rev-vdW-DF2//r²SCAN+rVV10 gives the etch step (*NH)2(*O)SiF + HF(g) → (*NH)2SiF2 + *OH (HF breaking the Si-O back bond, with a neighbouring group of the surface as the proton's relay) on amorphous Si2N2O with NH2, OH and NH surface densities of 1.7, 3.4 and 3.4 nm⁻², respectively (at the Si that starts bonded to F at 1.59, O at 1.64, N at 1.69 and N at 1.71 Å, whose 1.64 Å bond breaks, 1.18 nm² cell) (remark: not checked against measurements; one patch of a glass that a learned potential made; one site of one small amorphous model; the surface is metastable, as it has a lower form) a binding energy of the reactant to the surface (negative if bound) of -0.93 eV and a ΔE_rxn (separated reactants → product, best site found) of -0.74 eV.
GGA-PBEsol predicts that the band of the umbrella of CH3 bonded to two Zn (mixed with the umbrella of CH3 bonded to Ga; one mode per cell) at the reacting site after the step AlMe2* → AlMe* + Me* (earlier: AlMe3 monomer dissociates at its bond to Me) on clean amorphous InGaZnO4 surface (1.2 nm² cell) (remark: such values missed their lab check in r2SCAN+rVV10; one small patch, and a learned potential made the glass; the product may have lower forms) has a vibrational frequency in the harmonic approximation of 1177 cm⁻¹.
r²SCAN+rVV10 predicts that the band of the O-H stretch of hydrogen-bonded OH bonded to Hf and Si (one mode per cell) at the reacting site after the step Hf-O-H* + InMe3 → Hf-O-InMe2* + CH4 (earlier: HfCl4 binds at O-H and loses Cl as HCl, then H2O replaces the grafted group's Cl with OH, releasing HCl (three times)) on α-cristobalite SiO2(101) with 4.9 single silanols per nm² (1.6 nm² cell) (remark: not checked against measurements; the product may have lower forms) has an I_IR per cell (E ⊥ surface) of 26 km/mol.
r²SCAN+rVV10 gives the ZrN(100)-supported Sb_2 cluster (bare support) (unreacted with the surface) (remark: this method missed its lab check; the program warned about an electronic state) an E(heaped or upright) − E(flat-lying) of 1.52 eV.
r²SCAN+rVV10 gives a (001) superlattice of anatase TiO2 and SiO2 (2 and 1 cation planes in turn, stress-free, space group C2/c) (remark: not checked against measurements) an O weight at the valence band maximum (VBM) of 0.89, a Ti weight at the valence band maximum (VBM) of 0.11 and a Ti contribution to the conduction band minimum of 0.98.
transition-state theory with Eckart tunneling on PBE0-D3(BJ)//ωB97X-D3(BJ) predicts that the gas-phase silylation MgCp2 + SiH4 → Mg(SiH3)Cp + CpH (remark: not checked against measurements) has a log₁₀[k_∞(100 °C)/(cm³ molec⁻¹ s⁻¹)] of -30.1, a log₁₀[k_∞(200 °C)/(cm³ molec⁻¹ s⁻¹)] of -26.3, a log₁₀[k_∞(300 °C)/(cm³ molec⁻¹ s⁻¹)] of -23.8 and a log₁₀[k_∞(400 °C)/(cm³ molec⁻¹ s⁻¹)] of -21.9.
HSE06 (relaxed in HSE06) predicts that F on O's site in amorphous In-Zn oxide (In:Zn = 5:1) (at an O site originally bonded to Zn at 1.86 Å, Zn at 1.98 Å, In at 2.04 Å) (remark: a learned potential made the glass; not checked against measurements; one site in one model) has a Fermi level, counted upwards from the conduction band minimum, at which the ion takes two electrons and parts into a neutral O vacancy and a distant ion (charge +1) of 0.41 eV.
rev-vdW-DF2 predicts that an isolated Sb atom on a single MoSe2 layer (unreacted with the surface) (remark: the same calculation in r2SCAN+rVV10 missed its lab check) has an adsorption energy relative to the isolated gas-phase atom (positive = exothermic) of 0.33 eV.
r²SCAN predicts that manganese at the silicon position (Mn_Si) in cubic Ni3Si [Pm-3m, #221] (rich limits set by the pure elements or spontaneous vacancies, ignoring other compounds) (remark: not checked against measurements) has a dissolution energy of Mn from bulk Mn (Ni-rich) of -0.35 eV and a dissolution energy of Mn from bulk Mn (Si-rich) of 1.39 eV.
harmonic transition-state theory on optB88-vdW//rev-vdW-DF2 predicts that the reaction Rh(CH2CHCH2)(CO)2* → Rh(CH2CHCH2)(CO)* + CO* on Si-terminated MnP-type RhSi(011) (axes b < a < c) precovered with 3.8 CH2CHCH2 per nm² (1.58 nm² cell) (remark: the same calculation in rev-vdW-DF2 missed its lab check on clean surfaces' barriers; the layer has a lower arrangement that the search missed; the layer rearranges into a higher form than its reference, and a lower one may exist; may be too fast, as any rise to the separated fragments isn't counted) has a log10(k_f/s⁻¹) at 200 °C of 10.7, a log10(k_f/s⁻¹) at 300 °C of 11.3 and a log10(k_f/s⁻¹) at 400 °C of 11.7.
r²SCAN on r²SCAN+rVV10 geometries predicts that hexagonal 2H-MoTe2 (P63/mmc) with Mo sites 4.17% occupied by Nb (5.4×10²⁰ dopants/cm³) (bulk layered crystal, periodic array of neutral dopants, at the undoped r2SCAN+rVV10 lattice, no spin-orbit coupling) (remark: not checked against measurements) has a band velocity at E_F normalised to the undoped value after correction for band folding by the dopant array of 0.95, a Fermi-surface spectral weight of the unfolded band of 83 %, a site-projected band weight on Nb (Fermi surface) of 5.1 % and a projection of the pristine host band onto the atom the dopant replaces, at the Fermi surface of 2.9 %.
ωB97X-D3(BJ) predicts that the gas-phase TaH2F3···BH3 adduct formed prior to ligand exchange to TaH3F2 and BH2F (singlet) has a Mayer bond order (MBO) of the additional H–B bond linking the reactants of 0.64 and an overall charge on the first reactant's atoms by Hirshfeld (stockholder) partitioning of 0.08 e.
HISS gives O at the site of a nitrogen dangling bond with three Ga neighbours, near the interface of a HfO2 on GaN(0001) stack (1.2 Å into the GaN from interface 2, the N face, (000-1), of GaN against HfO2) (remark: one site in one model; shallow levels aren't counted) a charge state stable throughout the band gap of GaN of 0.00 e.
HSE06//r²SCAN+rVV10 gives the removal of one surface atom as GeCl2(g) on partially Cl-substituted Ge(110):H (one H per top Ge atom, 4.4 H nm⁻² exchanged for Cl) (1.36 nm² cell) (remark: not checked against measurements; an upper bound) an E_removal (easiest site found, any ligands from the surface) of 3.05 eV.
PBEsol on r²SCAN geometries predicts that interstitial O (1.3 Å outside the electrode's outer plane; nearest its centre are O at 0.0 Å, W at 2.1 Å and W at 2.1 Å) in a stack of W(110)/monoclinic HfO2(010)/W(110) with an excess of 5.6 O atoms nm⁻² (remark: atoms' shifts narrowly missed their lab check; one small model of the interface) has a change in W 4f binding energy on introducing the defect (initial-state model, 2-atom average at 2.1 Å from the defect centre) of 0.28 eV, a defect-induced initial-state W 4f CLS of a single atom at 2.2 Å from the centre of the defect of 0.35 eV, a defect-induced initial-state Hf 4f CLS of a single atom at 2.3 Å from the centre of the defect of 0.47 eV, a defect-induced initial-state O 1s CLS of a single atom at 2.4 Å from the centre of the defect of -0.22 eV, a defect-induced initial-state O 1s CLS of a single atom at 2.5 Å from the centre of the defect of -0.01 eV and a defect-induced initial-state O 1s CLS of a single atom at 2.6 Å from the centre of the defect of 0.32 eV.
r²SCAN on HSE06 geometries predicts that iridium at the hafnium position (Ir_Hf) in monoclinic HfO2 [P2_1/c, #14] (charge +2, spin 3/2, about C1 symmetry, nucleus: Ir with 6 O at 1.86 to 2.01 Å, part of the defect and with the most spin) (remark: transition-metal guests' couplings missed their lab check; the ground state is unsure; the orbital term is left out, and may be large; the isotropic part lacks core polarization; in a test radical the isotropic part was over 25% off the all-electron value) has an anisotropic ¹⁹³Ir hyperfine constant b (A∥ = a + 2b) of 1.23 MHz.
r²SCAN gives diffusion of the Si self-interstitial along the coincidence interface of Si-terminated CoSi2(111) with N-terminated WC-type TaN(0001) (matched at 7:12 surface cells, rotated by 10.9°, TaN strained by -2.2% and -2.2%) (remark: this method missed its lab check; an idealized interface; the defect's lowest form includes an antisite, and might come apart; a lower structure may exist; the clean interface may be only metastable) a defect formation energy at the boundary minus that of the same defect in bulk CoSi2 of -1.88 eV.
HSE gives a missing C atom near the SiO2/4H-SiC(11-20) interface (6.9 Å into the 4H-SiC from interface 1, at a site bonded to 4 Si) (remark: one site in one model; a metastable level; this method missed its lab check) a vertical transition level for charge 0 to -1 above the VBM of 4H-SiC of 3.34 eV, a relaxation energy after the vertical transition from charge 0 to -1 of 0.53 eV, a vertical transition level for charge -1 to 0 above the VBM of 4H-SiC of 2.14 eV, a relaxation energy after the vertical transition from charge -1 to 0 of 0.68 eV and a mass-weighted structural difference between the equilibrium geometries in charge states 0 and -1 of 3.0 amu^½ Å.
HSE gives the yttrium-vacancy pair (Y_Al–v_N) in wurtzite AlN (charge +2, spin 1/2, about Cs symmetry, nucleus: Al with 3 N at 1.82 to 1.85 Å, with the most spin, mean of 2 alike) (remark: the isotropic part lacks core polarization) an isotropic component of the aluminum-27 hyperfine interaction of 63.7 MHz and an axial part b of the aluminum-27 hyperfine interaction (A∥ = A_iso + 2b) of 14.5 MHz.
HSE predicts that palladium at the aluminum position (Pd_Al) in cubic AlIn3As4 [P-43m, #215] (an ordered alloy) (remark: spin-orbit coupling matters here, and is left out; less sure for a partly filled d or f shell) has a (0/+1) charge transition level above the VBM of 0.22 eV, a donor ionization energy (0/+1) of 0.81 eV, an acceptor ionization energy (-1/0) of 0.61 eV and a (-1/0) charge transition level below the CBM of 0.43 eV.
DD-PBE0 on HSE06 geometries gives interstitial nickel (Ni_i) in sapphire (Al2O3) (charge +1, spin 1/2, about Ci symmetry, nucleus: Al with 6 O at 1.84 to 2.01 Å and 1 Ni at 2.18 Å, 2.18 Å from the atom with the most spin, mean of 2 alike) (remark: the isotropic part lacks core polarization) an isotropic component of the aluminum-27 hyperfine interaction of -15.8 MHz and an axial part b of the aluminum-27 hyperfine interaction (A∥ = A_iso + 2b) of 0.91 MHz.
non-spin-polarized r²SCAN+rVV10//rev-vdW-DF2 in VASP predicts that the elementary step CH2NH2* → CH2NH* + H* on the Ni2Al3(10-11) surface (remark: the same calculation in rev-vdW-DF2 missed its lab check; these minima needn't be the lowest) has a forward barrier height from the neighbouring reactant-side minimum to the transition state of 1.192 eV and a reverse barrier from the local minimum just after the transition state of 0.818 eV.
DD-PBE0 predicts that a V_O filled by one H in amorphous In-Sn-O, In:Sn = 9:1 (remark: a learned potential made the glass; not checked against measurements; leaves out levels buried in the valence band; some of its traps are shallow in r2SCAN, and may ionise in a larger cell) has a SD over sites of the filled KS defect level, q = -1 of 0.28 eV.
RPBE on r²SCAN geometries gives tantalum diffusion by exchange with a vacancy in trigonal V2N [P-31m, #162] (on V's site, paired with a vacancy of V, rich limits set by the pure elements or spontaneous vacancies, ignoring other compounds) (remark: the same calculation in r2SCAN missed its lab check; diffusion in real samples may be far faster) an activation energy for diffusion including vacancy formation in the vanadium-rich limit of 4.96 eV and an activation energy for diffusion including vacancy formation in the nitrogen-rich limit of 3.69 eV.